Simulation summary

r2SCAN meta-GGA predicts that WPtNi₂Ge₂ (P4mm) has a density of states within about 0.2 eV of the Fermi energy of 0.660 states/eV per atom.
HISS gives B19 WIr (strained +1.12% in shear between [001] and [100]) a density of states within about 0.2 eV of the Fermi energy of 0.478 states/eV per atom and a mean Fermi speed of 6.412 10⁵ m/s.
r2SCAN meta-GGA predicts that Mg₄RhPd₂Ag (R-3m) (lattice fixed to that of Mg₄RhNi₂Ag) has a density of states within about 0.2 eV of the Fermi energy of 0.403 states/eV per atom.
HSE12s gives PdAl₂ (Fm-3m) (-0.5% (110) biaxial strain) a density of states within about 0.2 eV of the Fermi energy of 0.328 states/eV per atom, a mean Fermi speed of 12.42 10⁵ m/s, an elastic strain energy of 0.526 meV/atom and a direction-averaged in-plane stress σ_ip (positive for tension) of -1.014 GPa.
HSE06 hybrid DFT predicts that Zr₂PdLi₃Al₂ (P3m1) (lattice fixed to that of Zr₂PdCu₃Al₂) has a density of states within about 0.2 eV of the Fermi energy of 0.489 states/eV per atom.
DFT (PBEsol) predicts that Cr₄Co₂CAs (P-3m1) (lattice fixed to that of Cr₄Zn₂CAs) has a density of states within about 0.2 eV of the Fermi energy of 1.212 states/eV per atom, a near-E_F spin polarization of -0.63 %, a Voigt–Reuss–Hill shear modulus of 58.23 GPa, an E_VRH of 151.6 GPa, a C11 of 198.4 GPa and a C12 of 99.93 GPa.
TM gives W₂Mo (Cmcm) (+2.4% (001) biaxial strain) a density of states within about 0.2 eV of the Fermi energy of 0.481 states/eV per atom.
TASK gives SnSb₃ (R-3m) a density of states within about 0.2 eV of the Fermi energy of 0.252 states/eV per atom.
DFT (PBEsol) predicts that ordered GaAs₀.₈Sb₀.₂ (R-3m) (lattice fixed to that of In₅As₄Sb) (remark: doubtful) has a density of states within about 0.2 eV of the Fermi energy of 0.473 states/eV per atom.
HSE06 hybrid DFT gives Au₃Si (Pm-3m) a density of states within about 0.2 eV of the Fermi energy of 0.306 states/eV per atom, a mean Fermi speed of 10.02 10⁵ m/s, a Voigt–Reuss–Hill shear modulus of 10.75 GPa, an E_VRH of 31.40 GPa, a C11 of 151.1 GPa and a C12 of 125.7 GPa.
DFT (PBEsol) predicts that TaVGe (P-62m) has a density of states within about 0.2 eV of the Fermi energy of 0.767 states/eV per atom, a near-E_F spin polarization of -28.69 % and a largest single-site spin moment (m_max) of 0.886 Bohr magnetons.
DFT (PBEsol) gives Ti3Al7 (C2/m) (-1.2% biaxial strain in the (001) plane) a density of states within about 0.2 eV of the Fermi energy of 0.477 states/eV per atom, an elastic strain energy of 3.986 meV/atom and a direction-averaged in-plane stress σ_ip (positive for tension) of -3.077 GPa.